polar Pca2₁ phase of ZrO2 with 12.5 cat.% Ga and F on 6.25% of anion sites, fully relaxed Zr28Ga4O60F4 supercell, one special quasi-random structure
functional: LDA
remark: not checked against measurements; uncertain, as one strain is very soft
K_VRH: 198 GPa
shear modulus G (VRH): 84 GPa

surface reaction RuO(hfac)(ads) → RuO(ads) + hfac(ads) on Ru(0001), hfac: hexafluoroacetylacetonate
functional: RPBE//rev-vdW-DF2
remark: this method puts whole depositions too far uphill
energy of reaction with all species adsorbed separately: -0.27 eV

H3O⁺-promoted hydrolysis of the Si–N bond of the Si3N4 model cluster Si(OH)3-NHSi(OH)3 in water, microsolvated by 3 extra waters, 1 mol/L etchant, associative route
functional: r²SCAN-D4/SMD//B3LYP-D4
remark: this method missed its lab check
Gibbs energy change ΔG for forming the prereaction complex from the separated reactants at 25 °C: 13.0 kJ/mol
G_rel of the 1st TS (forming Si–O bond, 25 °C, zero at separated reactants): 37.2 kJ/mol
ΔG(separated reactants → intermediate adduct) at 25 °C: 22.2 kJ/mol
Gibbs energy of the Si–N cleavage/H-transfer transition state TS2 at 25 °C relative to the reactants at infinite separation: 25.1 kJ/mol
Gibbs free energy of the product complex relative to the separated reactants at 25 °C: -47.1 kJ/mol

reaction Ni(dmap)2(g) + 2 SiH3CH3(g) → NiSi2(s) + 2 CH3CHCHN(CH3)CH3(g) + 2 CO(g) + 7 H2(g), dmap: 1-dimethylamino-2-propoxide
functional: r²SCAN+rVV10//rev-vdW-DF2
remark: this method missed its lab check, putting depositions too far uphill
reaction energy from total electronic energies: 4.66 eV
reaction Gibbs energy at 200 °C with all gaseous species at partial pressures of 1 bar: -1.77 eV
reaction Gibbs energy at 300 °C with all gaseous species at partial pressures of 1 bar: -2.88 eV
reaction Gibbs energy at 400 °C with all gaseous species at partial pressures of 1 bar: -4.01 eV

amorphous form of InGaZnO4, Ga atom (bonded to 4 O; 3.02 Å from the defect) at an O vacancy holding one H (charge -1; as H on metal; the missing O was bonded to 3 In and 1 Zn; nearest metals In at 2.1 Å, Zn at 2.3 Å, In at 2.5 Å, In at 2.8 Å and Ga at 3.0 Å)
functional: r2SCAN
remark: such values missed their lab check; a learned potential made the glass; it may ionize in a larger cell; metals trap two of the electrons, and in HSE06 such forms are almost never as stable as charge +1; includes a lasting rearrangement of the glass
C_Q(⁷¹Ga): -17.6 MHz
asymmetry parameter of the nuclear quadrupole interaction: 0.41

amorphous Si2N2O (1.7 NH2/nm², 3.4 OH/nm², 3.4 NH/nm²), MoCl5 adsorbed, 1.18 nm² periodic slab model
functional: r²SCAN+rVV10
remark: not checked against measurements; includes a surface proton's move; one patch of a glass that a learned potential made; the slab has a lower form
molecular adsorption energy (negative if bound): -1.47 eV

CH3CH2CH2(ads) → CH3CH2CH(ads) + H(ads) on Ni-terminated δ-Ni2Si(100) (axes b < a < c)
functional: r²SCAN+rVV10//rev-vdW-DF2
remark: not checked against measurements
energy of reaction with all species adsorbed separately: 0.37 eV

C in Fd-3m, N on C's site next to a vacancy of C, charge -2, spin 1/2, about Cs symmetry, nucleus: C with 3 C at 1.48 to 1.51 Å, with the most spin, mean of 2 alike
functional: r²SCAN on HSE06 geometries
N↑ − N↓ in the atom's Voronoi cell: 0.388 electrons

splitting of surface-bound HCl into adsorbed chlorine and hydrogen atoms on Si-terminated Mo3Si(110)
functional: rev-vdW-DF2
remark: this method missed its lab check; the saddle is mainly another motion than the bond's breaking
E_a from the adsorbed reactant: 0.06 eV
E_TS − E(gas-phase reactant): -0.23 eV

Ir substituted at the Ta position in non-crystalline Ta2N, averaged over the different sites
functional: r2SCAN
remark: not checked against measurements; a learned potential made the glass; some hops don't start from their lowest state; some hops differ from the host atom's; only 2 sites gave a value; sites were chosen for an easy hop of the host's atom
solute–vacancy binding energy for an adjacent Ta vacancy (positive = attraction): 0.45 eV

an O vacancy in amorphous In-Ga-Zn oxide (In:Ga:Zn = 4:1:1), 174-atom sample no. 4, Fermi level at the conduction band minimum, against ½O2
functional: HSE06
remark: a learned potential made the glass; not checked against measurements
E_form (q = 0, most stable site): 2.50 eV

a-InGaO (In:Ga = 1:1), In atom (with a share of the trapped electrons; neighbours O at 2.08, 2.11 and 2.27 Å; nearest metal Ga at 2.65 Å; 1.47 Å from the defect) at an O vacancy holding one H (charge -1; as H on metal; the missing O was bonded to 1 In and 2 Ga; nearest metals In at 1.5 Å, Ga at 1.7 Å, Ga at 2.7 Å, Ga at 3.5 Å and In at 3.7 Å)
functional: r2SCAN
remark: not checked against measurements; a learned potential made the glass; metals trap two of the electrons, and in HSE06 such forms are almost never as stable as charge +1; without the cell's charged background, about 0.2 eV higher per unit of positive charge; with the core hole its sign may differ
initial-state ΔBE(In 1s) vs. the In mean in the defect-free film: 0.17 eV
change in the atom's initial-state In 1s binding energy on introducing the defect: 0.40 eV

(2×1)-reconstructed Si(100) surface with each dimer atom capped by a single H, etch step (*O)(*Si)(*SiH)SiF + HF(g) + H2O(g) → (*Si)(*SiH)SiF2···*OH + H2O(g) (HF adding across the Si-O back bond, with H2O as the proton's relay; O inserted in one of its back bonds), lateral cell size: 1.18 nm²
functional: transition-state theory on HSE06-D3(BJ)//r²SCAN+rVV10 with a CCSD(T) cluster correction
remark: r2SCAN+rVV10 missed its lab check on barriers; the products lie above the transition state
log base 10 of the per-second reaction rate constant of the adsorbed species at 25 °C: -3.3
log base 10 of the per-second reaction rate constant of the adsorbed species at 250 °C: 2.8
log base 10 of the per-second reaction rate constant of the adsorbed species at 600 °C: 6.0

LaGa2 in P6/mmm, r2SCAN structure
functional: LAK
remark: the lattice has imaginary phonons at 295 K in one or more functionals
ballistic conductance per unit area across the (0001) plane: 0.338 ×10¹⁵ S/m²
ballistic conductance per unit area across the (10-10) plane: 0.434 ×10¹⁵ S/m²
ballistic conductance per unit area across the (11-20) plane: 0.433 ×10¹⁵ S/m²
ballistic conductance per unit area across the (10-11) plane: 0.413 ×10¹⁵ S/m²

aqueous speciation reaction [Si(OH)4] + C3H4O4 = [Si(C3H3O4)(OH)3] + H2O, ligand, in any protonation state: malonate
functional: ωB97M-V/C-PCM//B3LYP-D4 with no outer waters
remark: not checked against measurements, and ωB97M-V/SMD's mean absolute error on binding constants is 8.1 log units
common logarithm of the reaction equilibrium constant at 25 °C: -4.1

InMe3 adsorbed on Ge(100)-(2×1), with one Cl on each dimer atom, associative (non-dissociative) adsorption at 0.78 nm⁻²
functional: rev-vdW-DF2//r²SCAN+rVV10
remark: not checked against measurements; at best metastable, as a reacted form is lower in r2SCAN+rVV10
binding energy to the surface (negative if bound): -0.35 eV

gaseous SnF(OH)2⁺, singlet, cation of: fluorodihydroxotin
functional: ωB97X-D3(BJ)
internuclear separation R(Sn–F): 1.863 Å
distance from central Sn to ligand O: 1.875 Å
F–Sn–O interatomic angle: 119 °
O–Sn–O valence angle: 121 °

tetragonal (P42/nmc) HfO2 with Zr on 75% of the cation sites, with the dopants filling adjacent cation planes in turn, normal to the polar phase's b axis, stress-free, Zr24Hf8O64 cell
functional: HSE06 on r²SCAN+rVV10 geometries
remark: the same calculation in r2SCAN+rVV10 missed its lab check
ΔE vs. Pca2_1: 43.0 meV per formula unit

NiSi in Pnma, orthorhombic, free-standing [010] NW (diameter 1.65 nm), 60 atoms/cell, cell formula Ni30Si30, 300 K, I ∥ wire axis
functional: RPBE on rescaled r²SCAN geometries
remark: not checked against measurements; partly reconstructed from the ideal cut
Sharvin conductance: 15.6 G₀
ballistic Landauer conductance per cross-sectional area G/A: 0.548 ×10¹⁵ S/m²
ballistic conductance per unit area normalised by its bulk value: 0.972
σ/σ_bulk (same constant τ): 0.641

amorphous In-Ga-Zn oxide (In:Ga:Zn = 3:2:1), O atom (neighbours In at 2.05 Å (which has 5 O), In at 2.11 Å (4 O), In at 2.16 Å (5 O), Zn at 2.42 Å (4 O); 2.49 Å from the defect) at an O vacancy holding one H (charge 0; as H on metal; the missing O was bonded to 1 In, 1 Ga and 1 Zn; nearest metals Zn at 1.9 Å, Ga at 1.9 Å, In at 2.2 Å, Ga at 3.3 Å and Ga at 3.8 Å)
functional: HSE06 on r²SCAN geometries
remark: a learned potential made the glass; this form is never the stable one in HSE06
s-orbital spin population in the atom's PAW sphere: 0.007 electrons
p-projected spin density integrated over the atomic PAW sphere: 0.066 electrons

hydroxylated m-ZrO2(-111) with 4.5 × 10¹⁴ bridging OH/cm², reaction O-H* + Ru(tmm)(CO)3 → O-Ru(CO)3(tmm·H)* (Ru(tmm)(CO)3 = tricarbonyl(trimethylenemethane)ruthenium) at a full inhibitor layer of butanethiol (bound by BuSH + OH* → C4H9S* + H2O; 3.0 per nm²), less one molecule per cell,, A = 1.33 nm², P = 10 Pa
functional: transition-state theory on rev-vdW-DF2//r²SCAN+rVV10
remark: not checked against measurements; an unconfirmed saddle; with estimated vibrations
lg(k/s⁻¹) for the reaction starting from the adsorbed state, 250 °C: -1.1

the reaction CH3C(CH2)NC(CH3)N* → CH3C(CH)NC(CH3)N* + H* on Al/Ni-terminated NiAl(110)
functional: RPBE//rev-vdW-DF2
E_a from the adsorbed reactant: 1.07 eV

gaseous chlorodimethylindium (InMe2Cl), In atom (bonded to 2 C and Cl), in the isolated-molecule limit
functional: PBEsol ΔSCF on r²SCAN+rVV10 geometries
remark: its lab check passed, but lacked some of these elements; its calibration, in a metal, may not carry over
indium 3d5/2 ionisation energy referred to the vacuum level and calibrated against one measured line: 451.44 eV

Mo(CH3)F5 adsorbed on Mo(321)
functional: r²SCAN+rVV10//rev-vdW-DF2
remark: the same calculation in rev-vdW-DF2 missed its lab check; some starts fell apart, so it may be short-lived
formation energy w.r.t. Mo(s) + CH4(g) + HF(g) + H2(g): -4.88 eV